| compound | space group | theory | remark | theoretical fundamental gap from G0W0 without electron–hole interaction [eV] |
|---|---|---|---|---|
| Ba2CN2I2 | C2/m, No. 12 | G₀W₀@r2SCAN, before the exciton | - | 5.70 |
| MgBa2O3 | Immm, No. 71 | G₀W₀@r2SCAN, before the exciton | - | 3.21 |
| Y2O4 | C2/m, No. 12 | G₀W₀@r2SCAN, before the exciton | - | 6.49 |
| AgSbSO2F6 | P2_1/c, No. 14 | G₀W₀@r2SCAN, before the exciton | - | 6.17 |
| samarium oxide | C2/m, No. 12 | G₀W₀@r2SCAN, before the exciton | 4f levels left out | 5.89 |
| CdInSbTe | R3m | G₀W₀@r2SCAN, before the exciton | - | 0.69 |
| ZnLa2BaO5 | I4/mcm, No. 140 | G₀W₀@r2SCAN, before the exciton | - | 5.36 |
| MgZr2O5 | Cmcm | G₀W₀@r2SCAN, before the exciton | - | 6.89 |
| ordered Mg0.8Zn0.2O | I4/m, No. 87 | G₀W₀@r2SCAN, before the exciton | - | 6.30 |
| Sr2Si5N8 | Pmn2_1, No. 31 | G₀W₀@r2SCAN, before the exciton | - | 5.10 |
| ordered In0.2Al0.8Sb | Imm2, No. 44 | G₀W₀@r2SCAN, before the exciton | - | 1.83 |
| InBiO4 | P2/c, No. 13 | G₀W₀@r2SCAN, before the exciton | - | 1.02 |
| gamma-Ca2SiO4 | Pnma | G₀W₀@r2SCAN, before the exciton | - | 7.23 |
| SnHf3O8 | P2, No. 3 | G₀W₀@r2SCAN, before the exciton | - | 6.05 |
| Ba5SrO6 | C2/m | G₀W₀@r2SCAN, before the exciton | - | 4.01 |
| Ca4CdO5 | I4/m | G₀W₀@r2SCAN, before the exciton | - | 4.67 |
| M-type lutetium tantalate | C2/c, No. 15 | G₀W₀@r2SCAN, before the exciton | - | 6.35 |
| Lu2CaO4 | Pnma, No. 62 | G₀W₀@r2SCAN, before the exciton | - | 6.16 |
| ZrO2 | Pca21 | G₀W₀@r2SCAN, before the exciton | - | 5.82 |
| Ba3SiO5 | I4/mcm | G₀W₀@r2SCAN, before the exciton | - | 5.73 |
| ilmenite-type magnesium metagermanate | R-3, No. 148 | G₀W₀@r2SCAN, before the exciton | - | 7.01 |
| Sn4Sr4O11 | P1, No. 1 | G₀W₀@r2SCAN, before the exciton | - | 2.49 |
| zinc cyanamide | I-42d, No. 122 | G₀W₀@r2SCAN, before the exciton | - | 5.66 |
| Cs2Li3GaO4 | Ibam | G₀W₀@r2SCAN, before the exciton | - | 6.60 |
| Mo2KSbO8 | P-1, No. 2 | G₀W₀@r2SCAN, before the exciton | - | 4.24 |
| ordered MoSe0.5S1.5 | P3m1, No. 156 | G₀W₀@r2SCAN, before the exciton | - | 1.11 |
| YRbBr4 | C2/c, No. 15 | G₀W₀@r2SCAN, before the exciton | - | 7.01 |
| monoclinic zirconium molybdate | C2/c, No. 15 | G₀W₀@r2SCAN, before the exciton | - | 4.88 |
| PrSF | P4/nmm | G₀W₀@r2SCAN, before the exciton | 4f levels left out | 2.92 |
| ordered In0.25Ga0.75N | Cm, No. 8 | G₀W₀@r2SCAN, before the exciton | - | 2.31 |
| HfSi2O6 | C2/c, No. 15 | G₀W₀@r2SCAN, before the exciton | - | 8.98 |
| MgZn2Se3 | Cc | G₀W₀@r2SCAN, before the exciton | - | 3.20 |